Simulation summary

tetragonal Mn4FeAl5 in P4/mmm, tetragonal, (001) facet
functional: r²SCAN
E_surf: 2.1 J/m2

trigonal SrSi4O9 in P321, trigonal
functional: r²SCAN
magnetic moment per atom: 0.0 μB/atom

tetragonal Ag16Ga7B8AsS32 in I-4, tetragonal
functional: r²SCANh
magnetic moment per atom: 0.0 μB/atom

monoclinic V40Si24O in C2/m, monoclinic, non-spin-polarized
functional: r²SCAN
E_f: -0.6 eV atom⁻¹